Calculated properties

| crystal | symmetry | system | method | volume per atom [Å³ per atom] |
|---|---|---|---|---|
| TaPI | P-6m2 | P-6m2 order with 35% unlike pairs | r2SCAN+D3(BJ) | 23 |